First-principles data

Formula, System, Theory, Remark, d(Cl–Mo) [Å], Cl–In bond length to the surface [Å], Vertical position with respect to the top non-H surface atom prior to adsorption [Å]
bare In0.5Ga0.5As(110), "Cl atom (bonded to Mo, and to In of the surface) of intact adsorbed MoO2Cl2, coverage 0.69 per nm²", r2SCAN+rVV10, the alloy is an ordered stand-in, 2.48, 2.77, 1.1